Simulation summary

* Ni1 O6 Sr1 Te1 in P312, trigonal: HSE06, on the structure from r2SCAN+U electronic permittivity in HSE06 4.28
* Be2 N3 P1 in Cmc2$_1$, orthorhombic: HSE06, on the structure from r2SCAN electronic permittivity in HSE06 4.29